r2SCAN gives the (11-1) facet of NaCaPt2Ge (space group #9) a specific surface energy of 0.90 J/m^2. r2SCAN predicts that Li3SrMnN3 (space group #148) has a bulk modulus K of 87 GPa. r2SCAN predicts that the (11-21) facet of Ti3Cu4Al2 (space group #164) has a specific surface energy of 2.00 J/m^2. HSE06 gives MnIn7V8O32 (space group #2) (remark: the magnetic order is undecided) a maximum on-site magnetic moment of 3.32 μB and a saturation magnetisation μ_0M_s of 0.07 T.